O-vacancy defect in an a-In-Ga-O film composition of In:Ga = 3:1 (atomic) by HSE06 (relaxed in HSE06) (remark: a learned potential made the glass; not checked against measurements; the RPA puts such levels lower in energy; some of its traps are shallow in r2SCAN, and may ionise in a larger cell) -> standard deviation over samples of the transition level (+2/0, between each charge's most stable site) 0.12 eV
hydrogen interstitial (H_i) in a-In-Ga-Zn-O with In:Ga:Zn = 2:2:1 by HISS (remark: a learned potential made the glass; not checked against measurements) -> standard deviation over samples of the transition level (+1/-1, between each charge's most stable site, counting only the hydride at -1) 0.12 eV